Q: What does r²SCAN+rVV10//rev-vdW-DF2 give for Al(N(CH3)2)2Cl* → Al(N(CH3)2)Cl* + N(CH3)2* on the Al/Sc-terminated Al3Sc(111) surface (remark: the same calculation in rev-vdW-DF2 missed its lab check)?
A: The forward barrier E_a,fwd, referenced to the adsorbed reactant is 0.70 eV and the transition-state energy referenced to the vapour-phase reactant is -1.54 eV.

Task: estimate the r²SCAN+rVV10//rev-vdW-DF2 result for the dissociation of adsorbed CHNH2 into adsorbed CNH2 and H on Mo(110) (remark: the same calculation in rev-vdW-DF2 missed its lab check).
Answer: forward barrier E_a,fwd, referenced to the adsorbed reactant 0.35 eV

Task: estimate the RPBE//rev-vdW-DF2 result for the CH2NH2* → CH2NH* + H* step on the Si-terminated IrSi(011) slab (axes b < a < c).
Answer: forward barrier E_a,fwd, referenced to the adsorbed reactant 1.03 eV

Q: What does rev-vdW-DF2 give for the dissociation of adsorbed CH3C(O)2CHC(CH2)O into adsorbed CH3C(O)2CHC(CH)O and H on Ru(10-15) (remark: this method missed its lab check)?
A: The forward barrier E_a,fwd, referenced to the adsorbed reactant is 1.08 eV.

Q: What does optB88-vdW//rev-vdW-DF2 give for the reaction NiO(EtCp)* → NiO* + (EtCp)* on Ni(111) (remark: the same calculation in rev-vdW-DF2 missed its lab check; the saddle has no imaginary mode on a rigid slab; close to its periodic image, so may depend on the cell's size; DFT didn't follow the whole path)?
A: The forward barrier E_a,fwd, referenced to the adsorbed reactant is 0.64 eV.

Q: What does rev-vdW-DF2 give for the reaction Rh(cod)(Cp)* → Rh(cyclo[CH2CH2CHCHCH2CHCHCH])(Cp)* + H* on Rh(111) (cod: 1,5-cyclooctadiene) (remark: this method missed its lab check)?
A: The forward barrier E_a,fwd, referenced to the adsorbed reactant is 0.83 eV and the transition-state energy referenced to the vapour-phase reactant is -0.71 eV.

Task: estimate the RPBE//rev-vdW-DF2 result for the reaction Al(EtCp)Cl2* → Al(EtCp)Cl* + Cl* on Al/Ir-terminated IrAl(110).
Answer: forward barrier E_a,fwd, referenced to the adsorbed reactant 0.40 eV and transition-state energy referenced to the vapour-phase reactant -0.72 eV

Q: What does RPBE//rev-vdW-DF2 give for the reaction CH3C(CH2)OH* → CH3C(CH)OH* + H* on Ru/Si-terminated CsCl-type RuSi(110)?
A: The forward barrier E_a,fwd, referenced to the adsorbed reactant is 1.21 eV and the transition-state energy referenced to the vapour-phase reactant is 1.21 eV.

Task: estimate the RPBE//rev-vdW-DF2 result for CHNCH* → HCN* + CH* on Si-terminated CoSi2(111).
Answer: forward barrier E_a,fwd, referenced to the adsorbed reactant 1.17 eV

Task: estimate the RPBE//rev-vdW-DF2 result for the reaction C2H2* → CHC* + H* on Ni/Si-terminated NiSi(111).
Answer: forward barrier E_a,fwd, referenced to the adsorbed reactant 2.07 eV and transition-state energy referenced to the vapour-phase reactant -0.17 eV

Q: What does r²SCAN+rVV10//rev-vdW-DF2 give for the reaction C2H5* → C2H4* + H* on Al-terminated RuAl(100) (remark: the same calculation in rev-vdW-DF2 missed its lab check)?
A: The forward barrier E_a,fwd, referenced to the adsorbed reactant is 1.33 eV.

Q: What does optB88-vdW//rev-vdW-DF2 give for Al(CH3O)(CH3)* → Al(CH3)* + CH3O* on Al-terminated Al3Ta(110) (remark: the same calculation in rev-vdW-DF2 missed its lab check)?
A: The forward barrier E_a,fwd, referenced to the adsorbed reactant is 0.77 eV.

Task: estimate the RPBE//rev-vdW-DF2 result for the reaction Cu(hfac)(vtms)* → Cu(vtms)* + hfac* on Al-terminated θ-CuAl2(001) precovered with 5.5 CH3 per nm² (1.83 nm² cell, hfac: hexafluoroacetylacetonate, vtms: vinyltrimethylsilane, SiC5H12) (remark: the surface itself rearranges; the layer rearranges into a higher form than its reference, and a lower one may exist; it may split as it lands; the reactant is unbound in this method, so this means little).
Answer: forward barrier E_a,fwd, referenced to the adsorbed reactant 0.03 eV

Q: What does r²SCAN+rVV10//rev-vdW-DF2 give for the reaction Si(CH3)2(N(CH3)2)* → N(CH3)2* + Si(CH3)2* on W(110) (remark: the same calculation in rev-vdW-DF2 missed its lab check)?
A: The forward barrier E_a,fwd, referenced to the adsorbed reactant is 0.73 eV.

Q: What does RPBE//rev-vdW-DF2 give for Al–Br bond cleavage in Al(CH3CH(CH2)CH3)3Br* to give Al(CH3CH(CH2)CH3)3* and Br* on the Al-terminated (110) surface of Al3Ti?
A: The forward barrier E_a,fwd, referenced to the adsorbed reactant is 0.38 eV.

Q: What does r²SCAN+rVV10//rev-vdW-DF2 give for cyclo[C(CH3)CH2CH2CH2CH2]* → cyclo[C(CH3)CH2CH2CH2CH]* + H* on Ir(111) (remark: the same calculation in rev-vdW-DF2 missed its lab check)?
A: The forward barrier E_a,fwd, referenced to the adsorbed reactant is 0.32 eV.

Q: What does r²SCAN+rVV10//rev-vdW-DF2 give for the loss of one H atom from adsorbed CHNH2 to the Si/Ti-terminated Ti5Si3(0001) surface, leaving CNH2* and H* (remark: the same calculation in rev-vdW-DF2 missed its lab check; run without spin, with rev-vdW-DF2's change with spin added; the program warned about an electronic state)?
A: The forward barrier E_a,fwd, referenced to the adsorbed reactant is 0.77 eV.

Task: estimate the optB88-vdW//rev-vdW-DF2 result for the dissociation of adsorbed N(CH3)3 into adsorbed CH3N(CH2)CH3 and H on Pt(111) (remark: the same calculation in rev-vdW-DF2 missed its lab check).
Answer: forward barrier E_a,fwd, referenced to the adsorbed reactant 0.78 eV and transition-state energy referenced to the vapour-phase reactant -0.70 eV

Task: estimate the RPBE//rev-vdW-DF2 result for *SiF2I → *SiF2 + *I on t-MoSi2(112) (tetragonal phase, Si-terminated) (remark: further bonds break past the saddle).
Answer: forward barrier E_a,fwd, referenced to the adsorbed reactant 0.82 eV

Q: What does optB88-vdW//rev-vdW-DF2 give for H2O(ads) → OH(ads) + H(ads) on Ni-terminated δ-Ni2Si(100) (axes b < a < c) (remark: the same calculation in rev-vdW-DF2 missed its lab check)?
A: The forward barrier E_a,fwd, referenced to the adsorbed reactant is 0.99 eV and the transition-state energy referenced to the vapour-phase reactant is 0.33 eV.

Task: estimate the r²SCAN+rVV10//rev-vdW-DF2 result for Rh(PF3)4* → Rh(PF3)3* + PF3* on Al/Rh-terminated RhAl(110) (remark: the same calculation in rev-vdW-DF2 missed its lab check; the saddle has no imaginary mode on a rigid slab; the top lies below the separated reactants or products).
Answer: forward barrier E_a,fwd, referenced to the adsorbed reactant -0.01 eV

Task: estimate the optB88-vdW//rev-vdW-DF2 result for the loss of one H atom from adsorbed CH3CH to the Al/Co-terminated CoAl(110) surface, leaving CH3C* and H* (remark: the same calculation in rev-vdW-DF2 missed its lab check).
Answer: forward barrier E_a,fwd, referenced to the adsorbed reactant 0.01 eV

Q: What does RPBE//rev-vdW-DF2 give for the AlH2Cl* → AlHCl* + H* step on the Al-terminated γ-TiAl(110) slab (remark: a bond is so stretched that an adsorbate may be little more than its pieces)?
A: The forward barrier E_a,fwd, referenced to the adsorbed reactant is 0.14 eV.

Q: What does r²SCAN+rVV10//rev-vdW-DF2 give for the dissociation of adsorbed BN into adsorbed B and N on Si-terminated NiSi2(111) (remark: the same calculation in rev-vdW-DF2 missed its lab check; the surface itself rearranges)?
A: The forward barrier E_a,fwd, referenced to the adsorbed reactant is 2.49 eV.